Simulation summary

a (001) superlattice of perovskite SrTiO3 and CaZrO3, 1 and 1 cation planes in turn, stress-free by HSE06 on r²SCAN+rVV10 geometries (remark: not checked against measurements) -> energy relative to 0.5 perovskite SrTiO3 + 0.5 perovskite CaZrO3 133.0 meV per formula unit